| crystal | system | theory | remark | result |
|---|---|---|---|---|
| clean NiSi(010) (Pnma setting, b the shortest axis) | surface Si atom (bonded to 4 Ni and Si, and to Zr of the adsorbate; 0.2 Å above the adsorbate-free surface's top heavy atom) beside intact adsorbed Zr(NMe2)4, at a coverage of 0.44/nm² | PBEsol ΔSCF on r2SCAN+rVV10 geometries | its lab check passed, but had no case like this; the thin slab distorts; the surface is metastable, as it has a lower form; partly dissociated, with a bond stretched by over 18% | Si 2p3/2 core-level binding energy (CLBE, Fermi-level reference, aligned to one measured peak) 98.95 eV; binding energy offset of the silicon 2p3/2 photoemission peak from the substrate's own peak -0.82 eV |
| OH/H-terminated Si(100)-(2×1) (one of each per dimer, all OH on the same side of the dimer row) | surface Si atom (bonded to 3 Si, and to Si of the adsorbate; 1.5 Å below the adsorbate-free surface's top heavy atom) beside reacted SiCl2 (turned into Cl2HOSi (with OH from the slab, on Si)), at a coverage of 0.85/nm² | PBEsol ΔSCF on r2SCAN+rVV10 geometries | its lab check passed, but had no case like this; the surface is metastable, as it has a lower form; other products may be lower | Si 2p3/2 binding energy (referenced to the vacuum level of the adsorbate-free surface, calibrated to one measured line) 103.87 eV; binding energy offset of the silicon 2p3/2 photoemission peak from the substrate's own peak 0.16 eV |
| bare (10-10) β-Si3N4 | Si atom (bonded to 3 C and N) of intact adsorbed SiMe3(NMe2), at a coverage of 0.76/nm² | HSE06 ΔSCF on r2SCAN+rVV10 geometries | its lab check passed, but had no case like this; a bond of the surface opens | Si 2p3/2 binding energy (referenced to the vacuum level of the adsorbate-free surface, calibrated to one measured line) 107.25 eV; binding energy offset of the silicon 2p3/2 photoemission peak from the substrate's own peak -0.19 eV |
| clean Cu(111) | Si atom (in SiH2; bonded to 2 H, and to 3 Cu of the surface) of the adsorbed product of the step SiH2Cl* → SiH2* + Cl* (earlier: SiH2Cl2 dissociates at its bond to Cl), at a coverage of 1.14/nm² | PBEsol ΔSCF on r2SCAN+rVV10 geometries | its lab check passed, but had no case like this; the product may have lower forms | Si 2p3/2 core-level binding energy (CLBE, Fermi-level reference, aligned to one measured peak) 99.26 eV |